First-principles data

Calculations on LiLuMgN2 (P3m1, trigonal) with r²SCAN, from the elastic constants yield a compressional wave speed in the polycrystal of 6.51 km/s, a S-wave velocity V_S of the polycrystalline aggregate of 4.05 km/s and a Debye temperature (T_D) derived from the elastic tensor of 587 K.

With r²SCAN, from the elastic constants, we obtain for Zr3Ni3Sb4 (I-43d) a compressional wave speed in the polycrystal of 5.16 km/s, a S-wave velocity V_S of the polycrystalline aggregate of 2.89 km/s and a Debye temperature (T_D) derived from the elastic tensor of 360 K.

Calculations on XeIBr (P21/c, monoclinic) with r²SCAN+rVV10, from the elastic constants yield a compressional wave speed in the polycrystal of 1.72 km/s, a S-wave velocity V_S of the polycrystalline aggregate of 0.93 km/s and a Debye temperature (T_D) derived from the elastic tensor of 81 K.

Calculations on YbTiN2 (R-3m) with r²SCAN, from the elastic constants yield a compressional wave speed in the polycrystal of 6.88 km/s, a S-wave velocity V_S of the polycrystalline aggregate of 4.20 km/s and a Debye temperature (T_D) derived from the elastic tensor of 615 K.

Calculations on NdAgTe2 (P21212) with r²SCAN, from the elastic constants yield a compressional wave speed in the polycrystal of 3.20 km/s, a S-wave velocity V_S of the polycrystalline aggregate of 1.69 km/s and a Debye temperature (T_D) derived from the elastic tensor of 176 K.

With r²SCAN, from the elastic constants, we obtain for PdAu2O4 (Cmmm, orthorhombic) a compressional wave speed in the polycrystal of 3.45 km/s, a S-wave velocity V_S of the polycrystalline aggregate of 1.75 km/s and a Debye temperature (T_D) derived from the elastic tensor of 209 K.

Calculations on NaCo2AuO4 (P-6m2, hexagonal) with r²SCAN+U, from the elastic constants yield a compressional wave speed in the polycrystal of 5.97 km/s, a S-wave velocity V_S of the polycrystalline aggregate of 3.20 km/s and a Debye temperature (T_D) derived from the elastic tensor of 483 K.